Computed values

With PBEsol, we obtain for NaCl-type HoBi (remark: not the ground state) a net spin moment of 1.86 Bohr magnetons per atom.